Simulation summary

Ru9Rh6PdAu8 (C2/m); r2SCAN; ΔE$_f$ 0.0 eV atom⁻¹
ordered CdSe$_{0.5}$S$_{0.5}$ (P2$_1$3); r2SCAN+rVV10; ΔE$_f$ -0.7 eV atom⁻¹
Sr$_3$WO$_6$ (R-3); r2SCAN; ΔE$_f$ -3.0 eV atom⁻¹
Pd$_5$Be$_4$P (P4/mmm); PBEsol; ΔE$_f$ -0.6 eV atom⁻¹
KSc$_3$S$_4$ (R-3m); r2SCAN+rVV10; ΔE$_f$ -2.1 eV atom⁻¹
K$_3$AgMg$_4$(PO$_4$)$_4$·4H$_2$O (P1); r2SCAN; ΔE$_f$ -2.1 eV atom⁻¹
Mg$_4$Ti$_3$N$_4$ (P-3m1); r2SCAN; ΔE$_f$ -1.2 eV atom⁻¹
Cs$_3$Ce(PO$_4$)$_2$ (P-3m1); r2SCAN+U; ΔE$_f$ -2.9 eV atom⁻¹
Sr9Ge2S8 (P2); r2SCAN; ΔE$_f$ -2.1 eV atom⁻¹
Ba$_5$B$_3$N$_6$ (Im-3m); r2SCAN+rVV10; ΔE$_f$ -1.2 eV atom⁻¹
Pd$_{29}$Se$_4$ (P-42m); r2SCAN; ΔE$_f$ -0.1 eV atom⁻¹
Cu$_{11}$Hg$_6$BeAlSn$_5$Te$_{24}$ (P1); HSE06; ΔE$_f$ -0.3 eV atom⁻¹
HfAuIn (F-43m); PBEsol; ΔE$_f$ -0.4 eV atom⁻¹
MgCdGeTe4 (I-4); r2SCAN+rVV10; ΔE$_f$ -0.4 eV atom⁻¹
Sr7CrTa4V4O24 (Cmm2); r2SCAN+U; ΔE$_f$ -3.1 eV atom⁻¹
K$_2$Sr$_4$Ti$_5$O$_{14}$Cl$_2$ (Fmm2); r2SCAN+rVV10; ΔE$_f$ -3.3 eV atom⁻¹
TaW$_3$B$_4$ (Pmm2); r2SCAN; ΔE$_f$ -0.5 eV atom⁻¹
VOsIrZn (R-3m); r2SCAN; ΔE$_f$ -0.3 eV atom⁻¹
Nb$_6$AuBi (Pmma); r2SCAN; ΔE$_f$ 0.0 eV atom⁻¹
AgPS (Pnma); r2SCAN; ΔE$_f$ -0.2 eV atom⁻¹
BaPtAl (P4/nmm); r2SCAN; ΔE$_f$ -0.9 eV atom⁻¹
CsIn$_2$Te$_4$ (C2/m); r2SCAN+rVV10; ΔE$_f$ -0.6 eV atom⁻¹
Rh (P6$_3$/mmc); r2SCAN; ΔE$_f$ 0.0 eV atom⁻¹
Fe$_4$BP$_2$ (I4/mcm); r2SCAN; ΔE$_f$ -0.2 eV atom⁻¹